DFT results

With r²SCAN+rVV10, we obtain for Na2Be(CO3)2 (space group C2/c) a calculated min. direct gap of 6.00 eV. Calculations on Na2ZnGeO4 (space group Pc) with HSE06 yield a calculated min. direct gap of 4.62 eV, a mass density of 3.84 g/cm3 and a signed distance to the hull of all other phases (positive above) of -25 meV atom⁻¹. With r²SCAN+D4, we obtain for LiAuI2 (space group P-42m) a calculated min. direct gap of 2.03 eV. With HSE06, we obtain for chromium borate (space group R-3c) a calculated min. direct gap of 4.70 eV.